First-principles data

Calculations on a random alloy of Cu2Cd0.7Zn0.3GeTe4 (I-42m) with hybrid DFT (HSE06) yield a calculated band gap with spin-orbit coupling of 0.44 eV, a calculated least direct gap of 0.67 eV and a calculated gap bowing of 0.04 eV.
With DFT (r2SCAN), we obtain for a BeSnAsP(001) slab (I2₁2₁2₁) (top layer half a layer of As, then BeSn, from the bulk band edges) an ionization potential of 5.25 eV.